Calculated properties

r2SCAN+rVV10 gives TiO2 (100) [P4_2/mnm] grown on tetragonal Ba2ZrO4 (001) a work of separation W_sep of 0.428 J/m^2, a minimum interfacial distance of 2.95 Å and an interface dipole potential step ΔV of 1.36 eV.
r2SCAN+rVV10 predicts that cubic KBr (110) grown on tetragonal CuGaS2 (101), lattice match 2 has a work of separation W_sep of 0.445 J/m^2, a minimum interfacial distance of 2.49 Å and an interface dipole potential step ΔV of -1.78 eV.
r2SCAN+rVV10 gives body-centered cubic K (110) grown on α-CaF2 (110), lattice match 3 (remark: this method failed a lab check: work of separation) a work of separation W_sep of 0.368 J/m^2.
r2SCAN+rVV10 predicts that tetragonal Ti2N (111) grown on orthorhombic Sb2S3 (100) (remark: this method failed a lab check: work of separation) has a work of separation W_sep of 3.02 J/m^2.
r2SCAN+rVV10 gives monoclinic InGa3N4 (010) [wurtzite (11-20)] grown on tetragonal AlInAs2 (100) [zincblende (110)] a work of separation W_sep of 1.50 J/m^2, a minimum interfacial distance of 1.83 Å and an interface dipole potential step ΔV of -0.314 eV.
r2SCAN+rVV10 gives orthorhombic Mg2SiO4 (010) grown on rhombohedral Al2O3 (01-12) a work of separation W_sep of 2.11 J/m^2, a minimum interfacial distance of 1.81 Å and an interface dipole potential step ΔV of -0.0524 eV.
r2SCAN+rVV10 predicts that trigonal La2O3 (0001) grown on cubic HfO2 (111) has a work of separation W_sep of 1.41 J/m^2, a minimum interfacial distance of 1.95 Å and an interface dipole potential step ΔV of -1.11 eV.
r2SCAN+rVV10 gives the Pd (001)/Ca-terminated orthorhombic perovskite-structured CaSnO3 (010) interface (remark: this method failed a lab check: a work of adhesion's change between two substrates) a work of separation W_sep of 1.24 J/m^2, a work of adhesion (limited to the metal's work of cohesion) of 1.24 J/m^2 and a contact angle θ of 114 degrees.
r2SCAN+rVV10 gives cubic SrO (100) grown on orthorhombic Ca2Sn (001) a work of separation W_sep of 0.633 J/m^2, a minimum interfacial distance of 2.38 Å and an interface dipole potential step ΔV of -2.21 eV.
r2SCAN+rVV10 gives hexagonal AlN (10-10) grown on loellingite FeAs2 (010) a work of separation W_sep of 1.56 J/m^2, a minimum interfacial distance of 1.88 Å and an interface dipole potential step ΔV of -0.721 eV.
r2SCAN+rVV10 predicts that hexagonal Hf (10-10) grown on fcc Cu (100) has a work of separation W_sep of 3.68 J/m^2, a minimum interfacial distance of 2.54 Å and a work function difference (Hf minus Cu) of -0.666 eV.
r2SCAN+rVV10 gives tetragonal YPO4 (110) grown on 4H SiC (10-10) a work of separation W_sep of 0.938 J/m^2, a minimum interfacial distance of 1.55 Å and an interface dipole potential step ΔV of -0.889 eV.
r2SCAN+rVV10 predicts that Pm-3m HfRu(100) on P63mc ZnO(10-10) (remark: this method failed a lab check: work of separation) has a work of separation W_sep of 3.05 J/m^2.
r2SCAN+rVV10 gives cubic FeRh (110) grown on 4H SiC (10-10) (remark: this method failed a lab check: work of separation) a work of separation W_sep of 3.47 J/m^2.
r2SCAN+rVV10 gives monoclinic HfTe3 (10-1) grown on pyrochlore-type La2Zr2O7 (110) (remark: this method failed a lab check: work of separation) a work of separation W_sep of 0.861 J/m^2.
r2SCAN+rVV10 predicts that face-centered cubic Pt (110) grown on tetragonal Ti5Si4 (001), lattice match 2 has a work of separation W_sep of 5.89 J/m^2, a minimum interfacial distance of 2.28 Å and a work function difference (Pt minus Ti5Si4) of 1.39 eV.